Crystal & Case & Method & Remark & Thermodynamic threshold energy at 0 K [eV] \\
\hline
gas-phase ion-pair formation e⁻ + Fe(chd)(CO)2 → Fe(chd)(CO)⁻ + CO⁺ + e⁻ & chd: 1,3-cyclohexadiene & B2GP-PLYP-D3(BJ)//ωB97X-D3(BJ) & not checked against measurements; the double hybrid and the other functionals disagree; a ground state's spin is unsure; spin-contaminated & 15.66 \\
formation of the WOS⁺/O⁻ ion pair in electron collisions with free WO2S molecules & - & B2GP-PLYP-D3(BJ)//ωB97X-D3(BJ) & not checked against measurements; spin-contaminated & 13.54 \\
F-atom loss on electron ionization of gaseous HfH2F2 (products: HfH2F⁺ + F + 2 e⁻) & - & PBE0-D3(BJ)//ωB97X-D3(BJ) & not checked against measurements & 14.55 \\
gas-phase OH⁺ formation via e⁻ + FeO(OH) → FeO + OH⁺ + 2e⁻ & - & B2GP-PLYP-D3(BJ)//ωB97X-D3(BJ) & not checked against measurements; a ground state's spin is unsure & 17.35 \\
gas-phase ion-pair formation e⁻ + CoCl2(OMe2) → CoCl2⁻ + Me2O⁺ + e⁻ & - & PBE0-D3(BJ)//ωB97X-D3(BJ) & not checked against measurements & 8.02 \\
gas-phase dissociative ionization e⁻ + AsH2(NHtBu) → AsH2 + NHtBu⁺ (rearranged) + 2 e⁻ & - & CCSD(T)//ωB97X-D3(BJ) & not checked against measurements & 7.56 \\
gas-phase dissociative electron attachment e⁻ + IrMeF → IrMe + F⁻ & - & r²SCAN-D4//ωB97X-D3(BJ) & not checked against measurements; a ground state's spin is unsure & 0.93 \\
the gas-phase ion-pair formation e⁻ + Nb(SiH3)Cl4 → Nb(SiH3)Cl3⁺ + Cl⁻ + e⁻ & - & r²SCAN-D4//ωB97X-D3(BJ) & not checked against measurements & 7.45 \\